First-principles data

r2SCAN+rVV10//rev-vdW-DF2 gives Mo(CO)₆ adsorbed on Mo(321) with an H precoverage of 10.8 nm⁻² (simulation cell of 1.67 nm² in the surface plane) (remark: the same calculation in rev-vdW-DF2 missed its lab check on clean surfaces; it may split as it lands) a ΔE_ads (negative for stable adsorption) of -4.16 eV.
HSE06 predicts that N on O's site with added H near the interface of amorphous SiO2 on amorphous InGaZnO4 (model 2) (3.5 Å into the amorphous InGaZnO4 from interface 2) (remark: one site in one model; not checked against measurements) has a binding energy (positive if bound) relative to interstitial H 5.0 Å into the amorphous InGaZnO₄, Fermi level at the CBM of amorphous InGaZnO₄ of 0.88 eV.
LAK on r2SCAN geometries gives a Zn atom (bonded to 4 O; 3.63 Å from the defect) at interstitial H (charge -1; as H on metal; nearest metals Zn at 1.6 Å, Zn at 1.7 Å, Zn at 2.9 Å, Zn at 3.2 Å and Zn at 3.2 Å) in indium zinc oxide (amorphous, 1 In per 5 Zn) (remark: such values missed their lab check; a learned potential made the glass; usually not the lowest form at this charge; includes a lasting rearrangement of the glass; the sign means little, as η is near 1) a zinc-67 quadrupolar coupling C_Q of -13.6 MHz.
DD-r2SCAN gives the complex formed by a substitutional F impurity at the O site and a substitutional Lu impurity at the Hf site (F_O–Lu_Hf) in monoclinic hafnium oxide (P2₁/c) (most stable configuration of each charge state) (remark: not checked against measurements) a relaxation volume of the defect with charge 0 of 4.8 Å^3, a dE_f/dε for biaxial strain in the (001) plane, tension positive, q = 0 of -81 meV/% and a strain coefficient of the formation energy for uniaxial stress along [100], tension positive, charge state q = 0 of -36 meV/%.